Calculations on Al2Zn (I4/mmm, tetragonal) with r2SCAN yield an absorption cross section per unit volume of a small sphere in water from 400 to 700 nm of 4.0 μm²/μm³ and an absorption cross section per unit volume of a small sphere in water from 700 to 1350 nm of 1.1 μm²/μm³. With HSE06, we obtain for Se4Ti3 (P63/m, hexagonal) a maximum absolute local magnetic moment on Ti (atomic-sphere integration) of 1.06 μB. Calculations on CaSO4·2H2O (C2/c) with r²SCAN+rVV10 yield a S quadrupolar coupling constant CQ (absolute value) of 0.319 MHz and a highest nuclear quadrupole resonance frequency of sulfur of 0.184 MHz. With r2SCAN, we obtain for NiPt3 (C2/m) a N_3d(EF) of Ni in states/(eV·Ni atom) of 0.58 and a N_5d(EF) of Pt in states/(eV·Pt atom) of 0.86. Calculations on AgBr8Mn2Rb (P-3, trigonal) with r²SCAN+U+rVV10 yield a heat of formation of -0.97 eV/atom. Calculations on C18H12Br2 (P21/c) with r²SCAN+rVV10 yield an elastic constant C44 of 10.0 GPa, an elastic constant C55 of 8.0 GPa, an elastic constant C66 of 11.2 GPa, an elastic constant C15 of -1.1 GPa, an elastic constant C25 of 4.5 GPa and an elastic constant C35 of -1.9 GPa. Calculations on Ca2Rh3Zr (Cmmm, orthorhombic) with r2SCAN yield an elastic constant C11 of 153 GPa, an elastic constant C12 of 72.8 GPa, an elastic constant C13 of 66.5 GPa, an elastic constant C22 of 157 GPa, an elastic constant C23 of 69.1 GPa and an elastic constant C33 of 141 GPa. Calculations on AuHf3Pt2Zn3 (P-62m, hexagonal) with r2SCAN yield a ρλ figure of merit along the worst transport axis of 34.7 ×10⁻¹⁶ Ω m². Calculations on AgCl6PuSn (P-31c, trigonal) with r²SCAN+U yield an Ag 4d orbital occupancy per atom of 9.9, a centre of gravity of the occupied Ag 4d states with respect to the top of the valence band of -2.08 eV, a Pu 6d orbital occupancy per atom of 1.8, a Pu 5f orbital occupancy per atom of 5.2, a centre of gravity of the occupied Pu 5f states with respect to the top of the valence band of -0.71 eV and a Sn 5s orbital occupancy per atom of 1.9. With r2SCAN, we obtain for AgRh4Zn5 (P4/mmm, tetragonal) an imaginary part of the interband dielectric function at 3 eV of 10 and an imaginary part of the interband dielectric function at 5 eV of 6.5. Calculations on InRh2Sn2 (Pmmn, orthorhombic) with r2SCAN yield a g(EF) of 0.42 per eV per atom. Calculations on F4NaTi (Pbcn, orthorhombic) with r²SCAN+U yield a heat of formation of -3.50 eV/atom. Calculations on C9H14F5PSe (P-1, triclinic) with r²SCAN+rVV10 yield a hole effective mass along the a axis of 1.4 m0 and a hole effective mass mh* at 13° from the b* axis of 36 m0. With r2SCAN, we obtain for AgB4Pd12 (Im-3, cubic) an elastic constant C11 of 266 GPa, an elastic constant C12 of 109 GPa and an elastic constant C44 of 10.8 GPa. With r²SCAN+rVV10, we obtain for PuSc2Te6Tl3 (C2/m, monoclinic) a cell volume per atom of 32.5 Å3/atom. Calculations on Ti5SiB2 (I4/mcm) with r2SCAN yield a R at λ = 450 nm of 46 %, a R at λ = 550 nm of 50 %, a R at λ = 633 nm of 52 % and a R at λ = 650 nm of 52 %.